DFT results

monoclinic ZrO2 (P21/c), F on O's site next to interstitial H, charge 0, on the O site with 3 Zr at 2.05 to 2.16 Å by DFT (r2SCAN) → atoms-in-molecules (AIM) charge of one oxygen atom 3.4 Å from the defect's center -1.29 e, q_Bader(O) averaged over 2 atoms 4.5 Å from the defect center -1.35 e, atoms-in-molecules (AIM) charge of one zirconium atom 4.7 Å from the defect's center 2.66 e, atoms-in-molecules (AIM) charge of one zirconium atom 5.3 Å from the defect's center 2.66 e
α-Al₂O₃ (R3̄c), H–F complex (Hᵢ–F_{O}), charge -2, atom: O with 3 Al at 1.80 to 1.85 Å and 1 F at 2.29 Å, 2.3 Å from the defect by DFT (r2SCAN) (remark: leaves out electrons in basins with no nucleus) → ground-state Bader charge of O -1.65 e, change in O Bader charge relative to the perfect crystal 0.02 e
4H-CSi, O–P complex (Oᵢ–P_{Si}), 4H polytype, charge -1, on the Si site with 4 C at 1.88 to 1.89 Å, atom: O with 1 P at 1.77 Å, 3 Si at 1.78 to 1.80 Å and 5 C at 2.27 to 2.32 Å, part of the defect by DFT (r2SCAN) → ground-state Bader charge of O -1.70 e
bixbyite In₂O₃, Sn-for-In substitution, charge +1, on the In site with 6 O at 2.18 Å, atom: O with 1 Sn at 2.09 Å and 3 In at 2.17 to 2.27 Å, 2.1 Å from the defect by DFT (r2SCAN) → ground-state Bader charge of O -1.29 e, change in O Bader charge relative to the perfect crystal 0.00 e